First-principles data

r²SCAN predicts that Na2GeTeO6 in #14 has a magnetic moment of 0.00 μB per atom. GGA-PBE predicts that Cs2Pt4CdZn in #51 has a magnetic moment of 0.00 μB per atom. r²SCAN+rVV10 gives ThGeSe in #11 a magnetic moment of 0.00 μB per atom. r²SCAN+rVV10 predicts that cubic ZnIn2S4 in Fd-3m has a magnetic moment of 0.00 μB per atom. r²SCAN+rVV10 predicts that TiBe in Pm-3m has a magnetic moment of 0.00 μB per atom. r²SCAN predicts that lanthanum nickel dicarbide (LaNiC2) in #38 has a magnetic moment of 0.00 μB per atom. r²SCAN predicts that Cu3ZnScS4 in R3m has a magnetic moment of 0.00 μB per atom. r²SCAN predicts that Pt5ZnP in #123 has a magnetic moment of 0.00 μB per atom.